First-principles data

RuF adsorbed on the Ru(0001) surface precovered with 3.9 × 10^14 O atoms/cm², 1.02 nm² cell | r2SCAN+rVV10//rev-vdW-DF2 (remark: the same calculation in rev-vdW-DF2 missed its lab check on clean surfaces) | formation energy (against Ru(s), HF(g) and H2(g)) 0.97 eV | change in adsorption energy from the clean surface (positive if weaker) 0.79 eV
atomic H adsorbed on Rh(111) precovered with 3.0 I per nm², 1.01 nm² cell | rev-vdW-DF2 (remark: this method missed its lab check on clean surfaces) | formation energy (against H2(g)) -0.49 eV | change in adsorption energy from the clean surface (positive if weaker) 0.03 eV
SiI adsorbed on Mo(110) | RPBE//rev-vdW-DF2 (remark: the same calculation in rev-vdW-DF2 missed its lab check) | formation energy (against SiH4(g), HI(g) and H2(g)) -2.08 eV
interstitial O in amorphous InGaZnO4, at a site where it rests at charge 0 as a peroxide ion, with O bonded to Ga at 1.96 Å, Zn at 2.07 Å, In at 2.38 Å, and O bonded to Ga at 2.05 Å, Ga at 2.12 Å, In at 2.38 Å, Fermi level at the conduction band minimum, against ½O2 | r2SCAN meta-GGA (remark: a learned potential made the glass; not checked against measurements, and a related check on crystals missed; one site in one model) | formation energy (charge 0) 0.54 eV